Computed values

Ca2Os2Ge2C (C2/m) | DFT (r2SCAN) (remark: doubtful: two programs disagree under PBEsol) | mean distance from the Os site to its first shell of neighbours 1.867 Å